HSE06 predicts that AgPd(CO3)2 (space group No. 2) has a computed energy gap of 1.82 eV. r2SCAN predicts that Ni3Rh2Te8 (space group No. 12) has a computed energy gap of 0.00 eV. HSE06 predicts that FrAmBr6 (space group No. 166) has a computed energy gap of 0.66 eV. HSE06 gives Sr2Pt3ZnAs4 (space group P-4m2) a computed energy gap of 0.00 eV. HSE06 predicts that C12H12Cl3NO2 (space group P-1) has a computed energy gap of 1.75 eV. HSE06 predicts that MgAl2O4 (space group R3m) has a computed energy gap of 6.26 eV. HSE06 gives C13H11Cl2N (space group P-1) a computed energy gap of 3.83 eV. HSE06 predicts that ZrSe2IBr (space group No. 2) has a computed energy gap of 1.93 eV. r2SCAN+rVV10 gives Ba2MnP2 (space group No. 72) a computed energy gap of 0.86 eV. HSE06 gives GaUBr6 (space group No. 12) a computed energy gap of 1.53 eV. HSE06 gives ScSnF7 (space group No. 4) a computed energy gap of 7.43 eV. HSE06 predicts that LiTl3Cr2Cl9 (space group No. 164) has a computed energy gap of 0.57 eV. r2SCAN+U predicts that Na2Mn(SO4)2·4H2O (space group P21/c) has a computed energy gap of 4.46 eV. HSE06 predicts that Ac2O2Se (space group No. 164) has a computed energy gap of 3.33 eV. r2SCAN gives Ni5Pt (space group Cm) a computed energy gap of 0.00 eV. HSE06 gives CsK2NbO4 (space group No. 121) a computed energy gap of 5.45 eV.